Relaxed structures from a DFT study of the aqueous cleavage of the Si-O bond of Si(NH2)(OH)2-OSiH3 (a cluster model of silicon oxynitride) by OH⁻ with N(CH3)4⁺; 3 further explicit waters, its parts already together

They can include metastable forms and fragments. Learned potentials proposed many of the starting structures.

The reactants' complex (4 C, 26 H, 2 N, 7 O and 2 Si atoms, singlet), relaxed in B3LYP-D4 in a continuum of water:
41
pbc="F F F"
N -1.011 3.535 0.31
Si -0.298 1.941 0.296
O -1.243 0.916 1.051
O 0.009 1.592 -1.293
O 1.233 2.001 0.93
Si 2.183 1.703 2.228
O -0.84 -0.257 3.359
C 0.317 -2.044 -1.744
N 1.298 -2.213 -0.623
C 0.585 -2.072 0.689
C 1.927 -3.571 -0.708
C 2.361 -1.161 -0.73
O -3.221 3.424 -1.396
O -2.792 -0.668 -0.319
O -2.419 1.005 -2.504
H -1.355 3.847 1.219
H -0.437 4.285 -0.081
H -0.977 0.225 2.484
H -0.794 1.378 -1.826
H 1.597 2.288 3.461
H 2.369 0.246 2.432
H 3.508 2.324 1.982
H -1.145 0.363 4.036
H -0.46 -2.811 -1.645
H -0.121 -1.043 -1.673
H 0.852 -2.162 -2.694
H -0.182 -2.853 0.752
H 0.122 -1.08 0.732
H 1.317 -2.188 1.496
H 1.136 -4.326 -0.631
H 2.638 -3.677 0.12
H 2.445 -3.655 -1.67
H 3.068 -1.296 0.097
H 1.884 -0.178 -0.668
H 2.871 -1.279 -1.693
H -4.016 3.369 -0.844
H -2.458 3.492 -0.748
H -2.174 -0.08 0.231
H -2.313 -1.501 -0.432
H -2.641 0.34 -1.809
H -2.821 1.844 -2.175

The products' complex (4 C, 26 H, 2 N, 7 O and 2 Si atoms, singlet), relaxed in B3LYP-D4 in a continuum of water:
41
pbc="F F F"
N 1.287 3 -1.933
Si 0.385 2.407 -0.586
O 1.251 1.291 0.219
O 0.068 3.549 0.564
O 1.547 -0.888 -1.109
Si 2.145 -2.269 -0.533
O -1.043 1.845 -1.155
C -1.429 -1.268 1.012
N -1.316 -0.864 2.451
C -2.343 -1.596 3.26
C -1.542 0.613 2.574
C 0.054 -1.203 2.956
O 0.313 -0.051 -4.83
O 2.362 0.616 -3.168
O -0.813 -0.57 -2.29
H 2.146 3.514 -1.729
H 0.767 3.504 -2.652
H 1.4 0.403 -0.263
H -0.274 4.405 0.27
H 2.758 -2.109 0.822
H 3.214 -2.842 -1.41
H 1.105 -3.337 -0.395
H -1.024 0.961 -1.622
H -1.279 -2.351 0.943
H -2.427 -0.995 0.65
H -0.659 -0.74 0.442
H -2.16 -2.673 3.163
H -3.337 -1.341 2.873
H -2.25 -1.286 4.307
H -1.455 0.892 3.631
H -2.545 0.844 2.197
H -0.782 1.128 1.978
H 0.208 -2.283 2.846
H 0.79 -0.651 2.359
H 0.12 -0.911 4.011
H 1.106 0.233 -4.302
H -0.021 0.762 -5.24
H 2.038 1.481 -2.813
H 2.143 -0.018 -2.428
H 0.058 -0.785 -1.843
H -0.563 -0.423 -3.228

An intermediate (4 C, 26 H, 2 N, 7 O and 2 Si atoms, singlet), relaxed in B3LYP-D4 in a continuum of water:
41
pbc="F F F"
N 1.689 -1.253 -1.399
Si 0.609 -2.271 -0.453
O 2.054 -2.994 0.317
O 0.051 -1.814 1.096
O -0.805 -1.479 -1.165
Si -1.837 -1.794 -2.37
O 0.071 -3.773 -1.043
C -0.636 1.957 -0.998
N -1.413 2.186 0.264
C -0.552 1.865 1.448
C -2.623 1.3 0.272
C -1.844 3.62 0.334
O 1.643 -0.919 3.152
O 2.778 0.92 -0.08
O 3.867 -1.245 1.38
H 2.616 -1.634 -1.584
H 1.303 -0.871 -2.259
H 1.834 -3.537 1.087
H -0.808 -1.373 1.039
H -2.606 -0.558 -2.682
H -2.827 -2.854 -2.027
H -1.149 -2.217 -3.624
H 0.7 -4.486 -0.865
H 0.255 2.596 -0.978
H -1.275 2.219 -1.849
H -0.355 0.9 -1.046
H -1.141 2.015 2.36
H -0.224 0.823 1.369
H 0.315 2.538 1.439
H -3.239 1.546 -0.601
H -3.18 1.48 1.198
H -2.289 0.259 0.218
H -2.406 3.771 1.264
H -2.476 3.836 -0.535
H -0.949 4.253 0.322
H 2.517 -0.98 2.713
H 1.03 -1.233 2.445
H 3.254 -1.907 0.965
H 2.28 0.181 -0.544
H 3.639 -0.41 0.918
H 2.127 1.334 0.504

An intermediate (4 C, 26 H, 2 N, 7 O and 2 Si atoms, singlet), relaxed in B3LYP-D4 in a continuum of water:
41
pbc="F F F"
N -1.765 1.14 -2.483
Si -2.329 0.733 -0.63
O -1.154 1.861 -0.181
O -1.954 -0.87 -0.838
O -2.847 0.489 1.017
Si -2.922 -0.815 1.989
O 1.304 2.372 -1.481
C 1.26 -0.945 0.307
N 1.972 -0.486 1.544
C 1.905 -1.562 2.586
C 3.405 -0.193 1.217
C 1.316 0.756 2.069
O 0.928 0.369 -3.165
O -3.835 1.301 -1.124
O -0.311 -1.821 -2.768
H -1.874 2.138 -2.679
H -0.775 0.893 -2.716
H -1.094 1.958 0.779
H -1.405 -1.184 -1.601
H -1.593 -1.442 2.22
H -3.444 -0.373 3.31
H -3.839 -1.865 1.469
H 0.477 2.275 -0.966
H 1.751 -1.854 -0.059
H 1.316 -0.15 -0.444
H 0.215 -1.149 0.561
H 2.384 -2.463 2.186
H 2.431 -1.213 3.482
H 0.85 -1.759 2.813
H 3.432 0.591 0.451
H 3.909 0.145 2.13
H 3.87 -1.112 0.84
H 0.267 0.529 2.289
H 1.383 1.535 1.302
H 1.841 1.067 2.98
H 1.227 1.63 -2.158
H 1.079 0.571 -4.1
H -4.484 1.279 -0.406
H -2.355 0.651 -3.161
H 0.224 -0.961 -2.996
H -0.767 -2.066 -3.586

An intermediate (4 C, 26 H, 2 N, 7 O and 2 Si atoms, singlet), relaxed in B3LYP-D4 in a continuum of water:
41
pbc="F F F"
N 0.091 1.161 -3.42
Si -0.323 1.684 -1.47
O -1.627 0.739 -1.495
O -0.368 3.245 -2.126
O -0.445 2.277 0.188
Si -1.744 2.239 1.17
O 1.22 1.027 -1.183
C 2.449 -1.47 1.543
N 1.136 -1.334 2.253
C 1.034 0.036 2.853
C 0.014 -1.541 1.28
C 1.049 -2.363 3.34
O -3.406 1.118 -3.361
O -1.334 -1.79 -1.963
O 1.453 -1.649 -2.028
H 0.936 1.599 -3.796
H 0.208 0.15 -3.516
H -3.841 1.959 -3.159
H -0.502 3.914 -1.44
H -2.941 2.885 0.562
H -2.135 0.87 1.595
H -1.406 2.999 2.405
H -0.686 1.428 -4.028
H 2.503 -0.707 0.759
H 3.255 -1.327 2.273
H 2.504 -2.472 1.102
H 0.071 0.118 3.372
H 1.862 0.17 3.558
H 1.094 0.774 2.045
H -0.935 -1.444 1.818
H 0.087 -0.781 0.497
H 0.111 -2.542 0.846
H 1.874 -2.197 4.043
H 1.127 -3.357 2.885
H 0.085 -2.25 3.849
H -2.713 1.001 -2.629
H 0.483 -1.817 -2.051
H -1.755 -1.958 -2.818
H 1.498 -0.724 -1.702
H 1.473 1.119 -0.253
H -1.46 -0.79 -1.794
